DFT results

When NbZrNO3(100) (P2_1) (10.0 Å thick) is calculated with OFR2, the conduction band minimum below the vacuum level is 4.07 eV.
When Si2CSn(100) (Fmm2) (5.5 Å thick) is calculated with DFT (r2SCAN), the ionization potential (IP) is 4.92 eV.
We ran SOGGA11 on a neutral Mn vacancy in Mn2Fe3Ni5 (P2/m) (30-atom cell) (remark: doubtful: the cells may be in different spin or electronic states, so their differences needn't come from the stated change) and found that its D(E) averaged from about 0.4 eV below to about 0.4 eV above EF is 1.187 states/eV per atom.
We ran r²SCAN+rVV10+SOC on InTa3 (P4/mmm) and found that its atomic volume is 18.5 Å^3/atom.
We ran hybrid DFT (HSE06) on AlPt6Y2(001) (C2/m) (12.0 Å thick) and found that its D(E) averaged from about 0.2 eV below to about 0.2 eV above EF is 0.349 states/eV per atom.
We ran hybrid DFT (HSE06) on Cl substituting for S (next to 2 Nb and 1 W) in a sheet of NbWS2Te2 (1 in 12) (remark: doubtful: the cells may differ in a second way, such as a distortion that only some of them made, so their differences needn't come from the stated change) and found that its substitutional energy is -0.37 eV.
When a neutral Co vacancy in AlGaNi2Co2Ti2 (P-4m2) (simulation box of 32 atoms) is calculated with DFT (r2SCAN), the average outward displacement of the defect's nearest neighbors is -0.052 Å and the maximum host-atom displacement Δr_max is 0.092 Å.
We ran r²SCAN+rVV10 on an Au atom occupying a Pt lattice site (site 4 of 4) in Pd2Pt9V (P4/mmm) (1 out of 36) (remark: doubtful) and found that its net spin magnetization integrated over the cell is 3.163 Bohr magnetons.